[DD-RSH-CAM] Ag2TeS3 (Cc), interstitial H (remark: further charges may be stable): charge-state transition level (+/-) referenced to the VBM = 1.64 eV, charge-state transition level (+/-) under the CBM = 0.94 eV
[DFT-HSE06] triclinic BaRe2O8·H2O (No. 2), (001) face, O-terminated, with O, O and Re beneath, from the bulk band edges: ionization potential = 8.56 eV